Computed values

Mg2Cd3ZnS6 (P-4m2) by HSE06 hybrid DFT => calculated minimum direct band gap 2.927 eV